Calculated properties

We ran LAK on r2SCAN geometries on an O atom (bonded to 2 In and 1 Ga; 3.32 Å from the defect) at an O vacancy holding one H (charge +1; as H on metal; the missing O was bonded to 1 In and 2 Ga; nearest metals Ga at 1.6 Å, In at 2.1 Å, Ga at 2.1 Å, In at 3.5 Å and Ga at 3.7 Å) in amorphous indium-gallium oxide (1:1 In:Ga) (remark: such values missed their lab check; a learned potential made the glass) and found that its ¹⁷O C_Q is 4.80 MHz.
When the dissociation of adsorbed OH into adsorbed H and O on Al-terminated Ni2Al3(10-11) is calculated with optB88-vdW//rev-vdW-DF2 (remark: the same calculation in rev-vdW-DF2 missed its lab check), the intrinsic activation energy of the surface step, from the adsorbed reactant is 0.82 eV.
When a Ga vacancy near the Al2O3/In0.5Ga0.5As(001) (As-terminated) interface (interface 1 (Al2O3 on the upper As-terminated (001) face of In0.5Ga0.5As), 2.4 Å into In0.5Ga0.5As, bonded to 4 As) is calculated with HSE06 hybrid DFT (remark: one site in one model; one charge is only metastable; includes a wider rearrangement of the stack; not converged with the cell's size; this method missed its lab check; includes rebonding), the mass-weighted atomic displacement on charge capture or emission, ΔQ (-1/-3) is 32.8 amu^½ Å.
When a Si vacancy near the interface between SiO2 and relaxed Si0.5Ge0.5(001) (0.8 Å into the Si0.5Ge0.5 from interface 2, at a site bonded to 1 Ge + 2 O + 1 Si) is calculated with HSE06 hybrid DFT (remark: one site in one model; the defect moves or rebonds away from this site; this method missed its lab check), the 0/-1 CTL relative to the Si0.5Ge0.5 VBM is 0.28 eV, the conduction band minimum of Si0.5Ge0.5 minus the (0/-1) charge transition level is 0.64 eV, the (0/-1) charge transition level above the VBM of amorphous SiO2 is 4.54 eV, the CTL (0/-1) depth below the a-SiO2 CBM is 2.93 eV, the -1/-2 CTL relative to the Si0.5Ge0.5 VBM is 0.63 eV and the conduction band minimum of Si0.5Ge0.5 minus the (-1/-2) charge transition level is 0.30 eV.
We ran HSE06 hybrid DFT on an O vacancy near the interface of amorphous Y2O3 on amorphous SiO2 (2.7 Å into the amorphous Y2O3 from interface 1, at a site bonded to 4 Y) (remark: one site in one model; the defect moves or rebonds away from this site; a lower structure may be missing; this method missed its lab check) and found that its (+2/0) charge transition level above the VBM of amorphous Y2O3 is 3.97 eV, its CTL (+2/0) depth below the a-Y2O3 CBM is 1.18 eV, its (+2/0) charge transition level above the VBM of amorphous SiO2 is 5.49 eV and its CTL (+2/0) depth below the a-SiO2 CBM is 1.98 eV.
When the reaction Ni(Me-amd)2* → Ni(CH3NC(CH3)NCH2)(Me-amd)* + H* on Al/Ni-terminated NiAl(110) precovered with 5.5 C2H5 per nm² (1.64 nm² cell, Me-amd: N,N'-dimethylacetamidinate) is calculated with rev-vdW-DF2 (remark: the barrier may be far too high, as the path may not begin at the reactant's lowest pose; counts from the reactant's rearranged layer; the top may be too high, as its layer is in a higher form than the reactant's; the search may have missed a lower arrangement of the layer; getting through the layer probably has a higher barrier), the length of the breaking C-H bond in the transition state is 1.59 Å, the TS imaginary mode frequency with a frozen slab (absolute value) is 949 cm⁻¹, the net adsorbate charge at the transition state from Bader analysis is -1.64 e and the zero-point vibrational energy correction to the forward reaction barrier is -0.08 eV.
When the reaction HF(g) → F(surface) + 1/2 H2(g) on initially clean Ir(100) after adsorption of 0.9 F atoms per nm² (cell area 1.18 nm²) is calculated with RPBE//r2SCAN+rVV10 (remark: r2SCAN+rVV10 missed its lab check), the cumulative average reaction energy up to this coverage, starting from zero is 0.35 eV.
We ran RPBE//rev-vdW-DF2 on the reaction Al(iPr-amd)Cl2* → AlCl2* + iPr-amd* on Al/Cu-terminated θ-CuAl2(101) (iPr-amd: N,N'-diisopropylacetamidinate) and found that its transition-state energy relative to the gas-phase reactant is 1.94 eV.
We ran r2SCAN meta-GGA on a Zn atom (bonded to 4 O; 2.44 Å from the defect) (the higher in shift of 2 such) at an O vacancy holding two H (charge +2; as one H on metal and a hydroxyl; the missing O was bonded to 3 In and 1 Zn; nearest metals Zn at 1.7 Å, In at 2.0 Å, In at 2.6 Å, In at 3.0 Å and In at 3.6 Å) in amorphous indium-zinc oxide (1:3 In:Zn) (remark: not checked against measurements; a learned potential made the glass; without the cell's charged background, about 0.2 eV higher per unit of positive charge; with the core hole its sign may differ) and found that its Zn 1s XPS binding energy shift (initial-state approximation) referenced to the mean of all Zn sites in the defect-free film is 0.46 eV and its defect-induced initial-state shift in the Zn 1s binding energy of the same atom is 0.11 eV.
When rock-salt ZnO with 4.17% Y substitution and 2.08% compensating cation vacancies (both per cation site) (stress-free, Zn45Y2O48 SQS supercell, one configuration) is calculated with DFT-LDA (remark: the same calculation in r2SCAN+rVV10 missed its lab check), the relative energy with respect to the wurtzite phase is 168.7 meV per formula unit.
We ran r2SCAN+rVV10 on the etch step (*Si)2(*SiI)SiI + I(g) → Si-I-Si, with the radical bridging the two atoms whose bond has parted (I• breaking the Si-Si back bond) on Si(100)-(2×1), with one I on each dimer atom (1.18 nm² cell) (remark: includes the strain of a crowded layer; its electronic state is in doubt; the saddle may be that of another motion; without the halogen atom's spin-orbit coupling) and found that its ZPE correction to E_TS (referenced to separated reactants) is -0.01 eV.
When the reaction N2H4* → NH2NH* + H* on Rh(111) precovered with 2.5 Me-amd per nm² (1.57 nm² cell, Me-amd: N,N'-dimethylacetamidinate) is calculated with harmonic transition-state theory on optB88-vdW//rev-vdW-DF2 (remark: the same calculation in rev-vdW-DF2 missed its lab check on clean surfaces' barriers; any barrier to entering the layer is left out), the log10 of the reactive sticking coefficient at 300 °C, neglecting site blocking by the layer is 0.0.
We ran HSE06 ΔSCF on r2SCAN+rVV10 geometries on a Hf atom (in C4H13HfN2O; bonded to O and 2 N, and to 3 O of the surface) of the adsorbed product of the step O-Hf(NMe2)3* + H2O → O-Hf(NMe2)2(OH)* + HNMe2 (earlier: Hf(NMe2)4 binds at O-H and loses NMe2 as HNMe2) on hexagonal La2O3(0001) hydroxylated to 10.0 OH groups/nm² (areal coverage of 0.83 per square nanometer) (remark: its lab check passed, but had no case like this; one of several forms of this termination; the surface is metastable, as it has a lower form; its calibration, in a metal, may not carry over; the product may have lower forms; a little less sure, as it converged slowly; less sure for a transition metal in a compound) and found that its binding energy E_b of the hafnium 4f7/2 level with respect to the vacuum level of the surface without adsorbates (calibrated to one measured line) is 18.87 eV.
When the etch step (*O)2SiF2 + HF(g) + NH3(g) → (*O)SiF3 + *OH + NH3(g) (HF breaking the Si-O back bond, with NH3 as the proton's relay; once the site has reacted with 2 HF) on bare α-quartz SiO2(0001), closed by siloxane bridges (1.44 nm² cell) is calculated with rev-vdW-DF2//r2SCAN+rVV10 (remark: not checked against measurements; a better way to the gas may need less), the desorption energy of the gas-phase product is 0.80 eV.
When cleavage through a sheet of Nb on Mo sites in the (100) plane of Mo (space group Im-3m, No. 229) (Nb areal density 2.52 nm⁻², i.e. 1 per 4 in-plane primitive cells, uncharged cell, interlayer spacing 1.58 Å at the cut) is calculated with RPBE on rescaled r2SCAN geometries (remark: the same calculation in r2SCAN missed its lab check; may be of another magnetic state), the change in relaxed ideal work of fracture per Nb atom (energy at the new surface minus that in the bulk, negative if embrittling) is -0.07 eV and the relative change in relaxed cleavage energy compared with the pristine crystal is -0.5 %.
We ran TASK on r2SCAN geometries on GaN (hexagonal, P63mc) with 2.78% P occupancy on the N site (1.2×10²¹ cm⁻³) (neutral dopants in a periodic supercell, undoped r2SCAN lattice parameters, without SOC) (remark: the same calculation in HSE06 missed its lab check) and found that its calculated ΔE_g on doping (host-like band edges) is -0.256 eV.
When an O atom (bonded to 3 In and 1 Zn; 3.46 Å from the defect) at an O vacancy (charge +2; the missing O was bonded to 2 In and 2 Zn; nearest metals Zn at 2.3 Å, Zn at 2.3 Å, In at 2.7 Å, In at 3.0 Å and Zn at 3.0 Å) in amorphous indium-zinc oxide (1:2 In:Zn) is calculated with r2SCAN meta-GGA (remark: such values missed their lab check; a learned potential made the glass), the ¹⁷O C_Q is 1.68 MHz and the quadrupolar asymmetry is 0.51.
When a Cl atom (in Cl5Si2; bonded to Si, and to Al of the surface) of reacted Si2Cl6 (split into Cl5Si2 (on Al) and Cl (on Al)) on bare Al(111) slab (areal coverage of 0.91 per square nanometer) is calculated with PBEsol ΔSCF on r2SCAN+rVV10 geometries (remark: not checked against measurements; other products may be lower), the Cl 2p3/2 BE shift (after adding the work function of the surface without adsorbates, reference: Cl attached to Si in Si2Cl6 vapor) is -2.91 eV.
When the etch step *InCl2 + Cl2(g) → *InCl2-Cl + Cl (on 1 P), where Cl is shared with In (Cl2 splitting its Cl-Cl bond; once the site has reacted with 2 Cl2) on InP (110) surface, no adsorbates (cell area 1.47 nm²) is calculated with transition-state theory on RPBE//r2SCAN+rVV10 (remark: not checked against measurements; a barrierless path may exist; a higher saddle may lie on the way; a lower path may exist; the reference surface relaxed to a lower form; the saddle covers only a later part of the step), the log₁₀ k at 25 °C (k in s⁻¹, from the initial state) is 1.4, the log₁₀ k at 250 °C (k in s⁻¹, from the initial state) is 6.1 and the log₁₀ k at 600 °C (k in s⁻¹, from the initial state) is 8.6.
We ran r2SCAN+rVV10 on a surface Ti atom (bonded to 9 Ti, and to Cl of the adsorbate; level with the adsorbate-free surface's top heavy atom; one of 5 alike) beside the adsorbed product of the step WCl5 → WCl4* + Cl* on bare Ti(0001) (coverage 0.84 per nm²) (remark: the product may have lower forms) and found that its Ti-Ti bond length (min) is 2.75 Å, its d_max(Ti–Ti) is 3.08 Å and its d(Ti–Cl_ads) is 2.45 Å.
When the carbon interstitial (C_i) in the vicinity of the Al2O3–4H-SiC(0001) interface (4.4 Å into 4H-SiC from interface 1 (Si-face (0001), Al2O3/4H-SiC), 1 C + 2 Si bonds at q = +2, 1 C + 3 Si bonds at q = -2) is calculated with HSE06 hybrid DFT (remark: one site in one model), the net spin magnetic moment in charge state 0 is 2 μ_B, the nearest-neighbor distance of the C atom, to C, charge state 0 is 1.371 Å, the IAO charge of the C atom, charge state 0 is -0.64 e and the maximum Hirshfeld spin moment on a single atom (C), charge state 0 is 0.57 μ_B.
When an unsupported (100) film of bct (P42/mnm) ZnO, 6 cation layers thick (5.5 × 5.5 × 3.3 Å cell setting, 2×1 lateral supercell, uptake of 4 H2O per 36 Å² of each surface) is calculated with PBEsol on r2SCAN+rVV10 geometries (remark: not checked against measurements; some molecules are loosely bound and turn easily; sensitive to the arrangement of H), the absolute vacuum-level difference between the two surfaces is 0.00 eV.
We ran ωB97M-V/SMD//B3LYP-D4 on aqueous acid attack by H3O⁺ on cluster-modeled TiO2 (Ti(OH)3-OTi(OH)3) with hydrolytic Ti-O bond rupture (6 more waters included explicitly, 1 mol dm⁻³ etchant, proceeds by hydrolysis) (remark: this method missed its lab check; the change with temperature is unreliable; the metal has fewer neighbors than in many solids, so may react far more easily than its film; the metal may hold too few waters; ωB97M-V's barriers on metals are below measured ones; forms with a further bridge, which can be much lower, were left out) and found that its Gibbs free energy of activation ΔG‡ at 80 °C for the greatest climb from the reactants or any previously reached minimum is 52.4 kJ mol⁻¹, its log10 of the pseudo-first-order Eyring rate constant per bond in s⁻¹ at 80 °C and 1 mol/L etchant is 5.1, its Gibbs free energy of activation ΔG‡ at 160 °C for the greatest climb from the reactants or any previously reached minimum is 53.0 kJ mol⁻¹ and its log10 of the pseudo-first-order Eyring rate constant per bond in s⁻¹ at 160 °C and 1 mol/L etchant is 6.6.
We ran HSE06 on r2SCAN geometries on a Ga atom (bonded to 5 O at 1.85 to 2.09 Å) in a-InGaZnO (In:Ga:Zn = 2:3:1) (non-defective cell, melt-quench realization 7) (remark: such values missed their lab check; a learned potential made the glass) and found that its gallium-71 quadrupolar coupling C_Q is -22.8 MHz.
We ran harmonic transition-state theory on optB88-vdW//rev-vdW-DF2 on the elementary step TiCl4* + H* → TiCl3* + HCl* on Si/Ti-terminated Ti5Si3(0001) (remark: the same calculation in rev-vdW-DF2 missed its lab check on barriers; the program warned about an electronic state; a much lower path may exist; the path's real top is probably higher; only an estimate, as no saddle converged) and found that its common logarithm of the rate constant of the forward reaction in s⁻¹ per site, at 200 °C and unit coverages is -13.4, its common logarithm of the rate constant of the forward reaction in s⁻¹ per site, at 300 °C and unit coverages is -8.6, its common logarithm of the rate constant of the forward reaction in s⁻¹ per site, at 400 °C and unit coverages is -5.2 and its log10 of the backward rate constant in site⁻¹ s⁻¹ at 300 °C and unit coverages is 3.2.
When a Si dangling bond (backed by two Si and one O) near the interface of HfO2 on Si(001) (0.4 Å into the Si from interface 1, the upper (001) face of Si against HfO2, total charge 0, reaction: Si• + HF → Si-F + H) is calculated with r2SCAN+rVV10 (remark: one path at one site in one model; an end point may not be fully relaxed; not checked against measurements), the energy of the separated products relative to the separated reactants is -0.32 eV.
When a C atom (bonded to 3 H and C; 3.8 Å above the adsorbate-free surface's top heavy atom; one of 2 alike) of intact adsorbed SiH3(NiPr2) on clean monoclinic HfO2(-111) surface (areal coverage of 0.76 per square nanometer) is calculated with r2SCAN+rVV10 (remark: at best metastable, as a reacted form is lower), the r(C-H) is 1.09 Å and the bond distance R(C–C) is 1.53 Å.
We ran r2SCAN ΔSCF on r2SCAN+rVV10 geometries on a C atom (bonded to 3 C) of intact adsorbed Ru(EtCp)2 on adsorbate-free Ge(100) with buckled Ge-Ge dimers in a p(2×2) arrangement (areal coverage of 0.78 per square nanometer) (remark: its lab check passed, but had no case like this; partly dissociated, with a bond stretched by over 18%; less sure, as electrons probably drifted into a level that the hole pulls down) and found that its binding energy E_b of the carbon 1s level with respect to the vacuum level of the surface without adsorbates (calibrated to one measured line) is 289.33 eV.
We ran r2SCAN meta-GGA on a-In-Si-Zn-O (In:Si:Zn = 3:1:2) containing an H_i defect (E_F = E_CBM, μ = ½E(H2)) (remark: a learned potential made the glass; not checked against measurements; some of its traps are shallow in r2SCAN, and may ionise in a larger cell) and found that its root-mean-square deviation of the formation energy from its site average, charge -1 is 0.47 eV.
We ran RPBE on rescaled r2SCAN geometries on a S interstitial (S_i) in Ni2Si (space group Pnma, No. 62) (preferred site, S from H2S with H2 evolution) (remark: not checked against measurements; the small cell strains the interstitial, raising its energy) and found that its energy of solution ΔE_sol (ZPE not included) is 4.39 eV and its solution energy including r2SCAN zero-point energy is 4.32 eV.
We ran TASK on a C vacancy with added H near the interface of nitrided SiO2 on the polar faces of 4H-SiC (interface 1 of nitrided SiO2 on Si-face 4H-SiC (0001), 3.8 Å into the 4H-SiC) (remark: one site in one model; a metastable level in HSE06; the same calculation in HSE06 missed its lab check) and found that its +3/+2 CTL referenced to the 4H-SiC VBM is 0.45 eV and its +2/+1 CTL referenced to the 4H-SiC VBM is 0.26 eV.
When C on O's site with added F near the interface of amorphous SiO2 on amorphous InGaZnO4 (5.4 Å into the amorphous InGaZnO4 from interface 1) is calculated with r2SCAN meta-GGA (remark: one site in one model; one charge is only metastable; the glass itself may hold the carrier; includes a wider rearrangement of the stack; an unsure charge correction; the same calculation in HSE06 missed its lab check), the (+5/+3) charge transition level above the VBM of amorphous InGaZnO4 is 1.97 eV.